Within r²SCAN, Ti7NiSi8 (Pm) (under biaxial strain of -1.2% in the (001) plane) is found to have a lattice parameter a of 6.298 Å, a b lattice parameter of 3.590 Å, a cell length c of 10.08 Å, a density of 4.509 g/cm3, a mean NN distance of 2.440 Å and a minimum first-shell distance around Ti of 2.507 Å. La2TiCoO6 (Fm-3m) was studied in r²SCAN, where its magnetization M equals 0.30 μB/atom. Within GLLB-SC, Ge4SeTe3 (C2/m) (remark: doubtful) is found to have an electron effective mass m* of 0.06 m_e. Within GGA-PBEsol, TaWO4 (Cmmm) is found to have a ΔEf of -2.29 eV/atom. Cu3In5Al (P3m1) (in the Pt3In5Al lattice) was studied in PW91, where its electronic density of states near the Fermi level (within about 0.2 eV) equals 0.345 states/eV per atom. Pb2TiMnO6 (P4/mmm) was studied in WC, where its magnetization M equals 0.30 μB/atom. WMoO6 (P4mm) (+1.5% (001) biaxial strain, out-of-plane dimension fixed) was studied in PET-MAD-S 1.6 (machine-learned potential), where its minimum optical phonon frequency ω_min at the Γ point (imaginary modes negative) equals -241.1 1/cm. Si2CGe (P-4m2) (under biaxial strain of +2% in the (001) plane) was studied in GGA-PBE, where its electronic density of states near the Fermi level (within about 0.2 eV) equals 0.140 states/eV per atom, its total energy per atom referenced to zero strain equals 5.396 meV/atom and its average in-plane normal stress (+ tensile, − compressive) equals 3.031 GPa. Hf3ZrO8 (P-4m2) (under biaxial strain of +1% in the (110) plane) was studied in GGA-PBEsol, where its electron effective mass m* equals 1.02 m_e. Within r²SCAN, HfZrTi2O8 (Pmmm) (under biaxial strain of +2% in the (001) plane) is found to have a calculated lowest direct bandgap of 2.217 eV. Within GGA-PBE, an isolated sheet of In2Ga2SSe3 (remark: doubtful) is found to have an orientationally averaged effective hole mass (harmonic average) of 3.084 m_e. Pd3Ir (Pm-3m) was studied in r²SCAN (remark: doubtful), where its mean carrier speed at the Fermi energy equals 3.437 10⁵ m/s. A sheet of PtZrTiS6 (+3% biaxial strain in its plane) was studied in PBE+SOC, where its E_vac − E_VBM equals 6.35 eV. Within r²SCAN, ZnCdGaAl3O8 (R3m) (-0.75% biaxial strain in the (0001) plane) is found to have a calculated lowest direct bandgap of 3.559 eV. Ag3In3Bi2 (Pmm2) (at 4 GPa) was studied in LAK, where its cell volume per atom equals 25.0 A^3/atom. Within GGA-PBEsol, Al2AsSb (R3m) is found to have an electron effective mass m* of 0.10 m_e.